First-principles data

Within DFT (r2SCAN), a Ga atom (bonded to 4 O at 1.81 to 1.94 Å) in amorphous multicomponent oxide with In, Ga and Zn cations in a mole ratio of 1:2:1 (defect-free, quenched sample 5) (remark: such values missed their lab check; a learned potential made the glass) is found to have a C_Q(⁷¹Ga) of 24.6 MHz and an asymmetry ηQ of the quadrupole coupling tensor of 0.50.
A Ga atom (neighbours O at 1.84, 1.87 and 1.87 Å; H at 1.56 Å; nearest metal Zn at 3.08 Å; 1.56 Å from the defect) at an O vacancy holding one H (charge +1; as H on metal; the missing O was bonded to 2 Ga and 1 Zn; nearest metals Ga at 1.8 Å, Zn at 2.1 Å, Ga at 2.7 Å, Ga at 3.6 Å and Ga at 3.6 Å) in amorphous Ga-Zn oxide (Ga:Zn = 2:1) was studied in HSE06 on r2SCAN geometries (remark: such values missed their lab check; a learned potential made the glass), where its C_Q(⁷¹Ga) equals -19.8 MHz and its asymmetry ηQ of the quadrupole coupling tensor equals 0.27.
A Ga atom (bonded to 4 O; 3.17 Å from the defect) at an O vacancy holding one H (charge -1; as H on metal; the missing O was bonded to 2 Ga and 1 Zn; nearest metals Ga at 1.5 Å, Ga at 1.7 Å, Zn at 2.3 Å, Ga at 3.2 Å and Ga at 3.3 Å) in amorphous multicomponent oxide with In, Ga and Zn cations in a mole ratio of 1:3:2 was studied in LAK on r2SCAN geometries (remark: such values missed their lab check; a learned potential made the glass; metals trap two of the electrons, and in HSE06 such forms are almost never as stable as charge +1), where its C_Q(⁷¹Ga) equals 17.9 MHz.
A Ga atom (bonded to 4 O at 1.81 to 1.88 Å) in amorphous multicomponent oxide with In, Ga and Zn cations in a mole ratio of 3:2:1 (defect-free, quenched sample 3) was studied in HSE06 on r2SCAN geometries (remark: such values missed their lab check; a learned potential made the glass; the sign means little, as η is near 1), where its C_Q(⁷¹Ga) equals -12.7 MHz.
A Ga atom (bonded to 5 O and 1 H; to 5 O without the defect; 2.02 Å from the defect) at interstitial H (charge -1; as H on metal; nearest metals Ga at 1.6 Å, Ga at 2.0 Å, Ga at 2.7 Å, Ga at 2.9 Å and Ga at 2.9 Å) in amorphous Ga2O3 was studied in HSE06 on r2SCAN geometries (remark: such values missed their lab check; a learned potential made the glass; usually not the lowest form at this charge), where its C_Q(⁷¹Ga) equals 16.1 MHz.
Within DFT (r2SCAN), a Ga atom (bonded to 4 O; 3.68 Å from the defect) at an O vacancy with one H 4.2 Å away (charge -1; as H on metal; the missing O was bonded to 2 In and 1 Zn; the metals nearest to the vacant site are In at 1.6 Å, In at 1.8 Å, Zn at 2.2 Å, Zn at 2.6 Å and In at 3.4 Å) in a-InGaZnO4 at a low density of 5.24 g/cm³ (remark: such values missed their lab check; a learned potential made the glass; metals trap two of the electrons, and in HSE06 such forms are almost never as stable as charge +1; the sign means little, as η is near 1) is found to have a C_Q(⁷¹Ga) of -7.6 MHz and an asymmetry ηQ of the quadrupole coupling tensor of 0.90.
Within LAK on r2SCAN geometries, a Ga atom (bonded to 4 O; 3.18 Å from the defect) at an O vacancy holding one H (charge -1; as H on metal; the missing O was bonded to 2 Ga and 1 Zn; nearest metals Ga at 1.4 Å, Ga at 2.0 Å, Zn at 2.0 Å, Ga at 3.3 Å and Ga at 3.5 Å) in amorphous gallium-zinc oxide (1:1 Ga:Zn) (remark: such values missed their lab check; a learned potential made the glass; metals trap two of the electrons; includes a lasting rearrangement of the glass) is found to have a C_Q(⁷¹Ga) of 15.4 MHz.
A Ga atom (bonded to 4 O; 3.82 Å from the defect) at an O vacancy (charge +2; the missing O was bonded to 2 Ga and 1 Zn; nearest metals Ga at 2.0 Å, Ga at 2.1 Å, Zn at 2.5 Å, Ga at 3.6 Å and Zn at 3.7 Å) in amorphous gallium-zinc oxide (5:1 Ga:Zn) was studied in DFT (r2SCAN) (remark: such values missed their lab check; a learned potential made the glass), where its C_Q(⁷¹Ga) equals -28.5 MHz and its asymmetry ηQ of the quadrupole coupling tensor equals 0.44.
Within LAK on r2SCAN geometries, a Ga atom (bonded to 4 O; 3.49 Å from the defect) at interstitial H (charge -1; as a hydroxyl; nearest metals Ga at 2.5 Å, Ga at 2.6 Å, In at 2.9 Å, In at 3.1 Å and Ga at 3.3 Å) in amorphous indium-gallium oxide (1:2 In:Ga) (remark: such values missed their lab check; a learned potential made the glass; it may ionize in a larger cell; metals trap two of the electrons, and in HSE06 such forms are almost never as stable as charge +1) is found to have a C_Q(⁷¹Ga) of 14.7 MHz.
A Ga atom (bonded to 4 O at 1.82 to 1.89 Å) in amorphous In-Ga-Zn oxide (In:Ga:Zn = 2:3:1) (defect-free, quenched sample 6) was studied in DFT (r2SCAN) (remark: such values missed their lab check; a learned potential made the glass), where its C_Q(⁷¹Ga) equals 8.8 MHz and its asymmetry ηQ of the quadrupole coupling tensor equals 0.82.
A Ga atom (bonded to 4 O at 1.83 to 1.91 Å) (the 3rd highest in coupling of 3 such) in amorphous In-Ga-Zn oxide (In:Ga:Zn = 1:4:1) (defect-free, quenched sample 8) was studied in HSE06 on r2SCAN geometries (remark: such values missed their lab check; a learned potential made the glass), where its C_Q(⁷¹Ga) equals -20.7 MHz.
A Ga atom (bonded to 4 O; 3.58 Å from the defect) at interstitial H (charge -1; as H on metal; nearest metals Ga at 1.7 Å, Zn at 2.2 Å, In at 2.2 Å, Zn at 2.8 Å and In at 3.1 Å) in amorphous In-Ga-Zn oxide (In:Ga:Zn = 1:1:2) was studied in HSE06 on r2SCAN geometries (remark: such values missed their lab check; a learned potential made the glass; usually not the lowest form at this charge), where its C_Q(⁷¹Ga) equals 17.3 MHz.
A Ga atom (bonded to 5 O; to 4 O without the defect; 3.72 Å from the defect) at an O vacancy holding two H (charge 0; as two H on metals; the missing O was bonded to 1 Ga and 3 Zn; nearest metals Zn at 1.6 Å, Ga at 2.0 Å, Zn at 2.2 Å, Zn at 2.3 Å and Ga at 3.3 Å) in amorphous gallium-zinc oxide (1:5 Ga:Zn) was studied in DFT (r2SCAN) (remark: such values missed their lab check; a learned potential made the glass), where its C_Q(⁷¹Ga) equals 8.2 MHz and its asymmetry ηQ of the quadrupole coupling tensor equals 0.61.
A Ga atom (neighbours O at 1.83, 1.88, 2.08 and 2.25 Å; H at 1.66 Å; nearest metal In at 3.09 Å; 1.66 Å from the defect) at an O vacancy holding one H (charge +1; as H on metal; the missing O was bonded to 2 In and 1 Ga; nearest metals Ga at 1.8 Å, In at 2.1 Å, In at 2.6 Å, In at 3.2 Å and In at 3.7 Å) in amorphous In-Ga-Zn oxide (In:Ga:Zn = 3:1:1) was studied in DFT (r2SCAN) (remark: such values missed their lab check; a learned potential made the glass), where its C_Q(⁷¹Ga) equals 20.5 MHz and its asymmetry ηQ of the quadrupole coupling tensor equals 0.60.
A Ga atom (bonded to 4 O; 2.99 Å from the defect) at an O vacancy holding one H (charge +1; as H on metal; the missing O was bonded to 1 In and 2 Ga; nearest metals Ga at 2.0 Å, In at 2.1 Å, Ga at 3.0 Å, Ga at 3.1 Å and Ga at 3.6 Å) in amorphous In-Ga oxide (In:Ga = 1:5) was studied in DFT (r2SCAN) (remark: such values missed their lab check; a learned potential made the glass), where its C_Q(⁷¹Ga) equals 23.1 MHz and its asymmetry ηQ of the quadrupole coupling tensor equals 0.28.
A Ga atom (bonded to 5 O; 3.56 Å from the defect) at interstitial H (charge -1; as a hydroxyl; nearest metals Ga at 2.3 Å, Zn at 2.4 Å, Zn at 2.6 Å, Zn at 2.7 Å and Zn at 3.0 Å) in amorphous Ga-Zn oxide (Ga:Zn = 1:2) was studied in LAK on r2SCAN geometries (remark: such values missed their lab check; a learned potential made the glass; metals trap two of the electrons, and in HSE06 such forms are almost never as stable as charge +1; includes a lasting rearrangement of the glass), where its C_Q(⁷¹Ga) equals -24.9 MHz.
A Ga atom (bonded to 5 O; 3.86 Å from the defect) at interstitial H (charge -1; as H on metal; nearest metals In at 1.8 Å, In at 2.1 Å, Ga at 2.7 Å, In at 3.2 Å and Ga at 3.4 Å) in amorphous indium-gallium oxide (1:1 In:Ga) was studied in DFT (r2SCAN) (remark: such values missed their lab check; a learned potential made the glass; usually not the lowest form at this charge; includes a lasting rearrangement of the glass), where its C_Q(⁷¹Ga) equals 19.0 MHz and its asymmetry ηQ of the quadrupole coupling tensor equals 0.35.
A Ga atom (bonded to 4 O; 2.72 Å from the defect) at interstitial H (charge -1; as H on metal; nearest metals In at 1.8 Å, Zn at 2.0 Å, Ga at 2.7 Å, In at 2.8 Å and Zn at 2.9 Å) in amorphous multicomponent oxide with In, Ga and Zn cations in a mole ratio of 3:1:2 was studied in DFT (r2SCAN) (remark: such values missed their lab check; a learned potential made the glass; usually not the lowest form at this charge; includes a lasting rearrangement of the glass), where its C_Q(⁷¹Ga) equals 17.5 MHz and its asymmetry ηQ of the quadrupole coupling tensor equals 0.80.
A Ga atom (bonded to 4 O at 1.84 to 1.88 Å) (the higher in coupling of 2 such) in amorphous multicomponent oxide with In, Ga and Zn cations in a mole ratio of 1:1:4 (defect-free, quenched sample 6) was studied in DFT (r2SCAN) (remark: such values missed their lab check; a learned potential made the glass), where its C_Q(⁷¹Ga) equals 15.1 MHz and its asymmetry ηQ of the quadrupole coupling tensor equals 0.36.
A Ga atom (bonded to 5 O; 3.65 Å from the defect) at an O vacancy holding two H (charge 0; as two H on metals; the missing O was bonded to 2 In and 1 Zn; nearest metals Zn at 2.0 Å, In at 2.1 Å, Zn at 2.9 Å, In at 3.1 Å and Zn at 3.4 Å) in amorphous multicomponent oxide with In, Ga and Zn cations in a mole ratio of 2:1:2 was studied in DFT (r2SCAN) (remark: such values missed their lab check; a learned potential made the glass; includes a lasting rearrangement of the glass), where its C_Q(⁷¹Ga) equals -13.9 MHz and its asymmetry ηQ of the quadrupole coupling tensor equals 0.30.
A Ga atom (bonded to 5 O at 1.83 to 2.08 Å) in amorphous multicomponent oxide with In, Ga and Zn cations in a mole ratio of 4:1:1 (defect-free, quenched sample 5) was studied in HSE06 on r2SCAN geometries (remark: such values missed their lab check; a learned potential made the glass), where its C_Q(⁷¹Ga) equals 15.8 MHz.